Computed values

bare (100) facet of TiN, etch step *NH2 + *NH → *N + NH3(g) (NH3 forming from NH2 and a neighbouring NH; once the site has reacted with 3 HCl), cell area 1.16 nm² by r²SCAN+rVV10 (remark: the saddle covers only a later part of the step) -> qTS(H) of the reacting atom (Bader) 0.46 e
model SiOCH: methylated a-SiO2, 2.8 Si-CH3 nm⁻², 1.4 OH nm⁻², reaction [C4H10O3Si]H* + RuO4 → [C4H10O3Si]RuO3(OH)* at a full inhibitor layer of butyltrihydroxysilane (bound by Si(nBu)(OH)3 → SiC4H11O3* + H*; 2.8 per nm²), less one molecule per cell,, supercell area of 1.45 nm² by r²SCAN+rVV10 (remark: an unconfirmed saddle; one patch of a glass that a learned potential made; the slab may have a lower form) -> Bader atomic charge of the H atom taking part in the reaction, at the transition state 0.65 e, Bader atomic charge of the Ru atom taking part in the reaction, at the transition state 2.43 e
AlN(10-10), with one NH2 on each top Al and one H on each top N, reaction N-H* + Sn(NMe2)4 → N-Sn(NMe2)3* + HNMe2 (first ligand exchange), 0.93 nm² cell by r²SCAN+rVV10 (remark: crowded by its periodic images) -> Bader atomic charge Q(H) of the reacting atom in the transition-state structure 0.47 e, Bader atomic charge Q(Sn) of the reacting atom in the transition-state structure 2.26 e
amorphous InGaZnO4 with 6.9 OH per nm², reaction O-H* + MoO2Cl2 → O-MoOCl2(OH)*, 1.16 nm² cell by r²SCAN+rVV10 (remark: one patch of a glass that a learned potential made; the slab has a lower form) -> Bader atomic charge of the H atom taking part in the reaction, at the transition state 0.63 e, Bader atomic charge of the Mo atom taking part in the reaction, at the transition state 2.66 e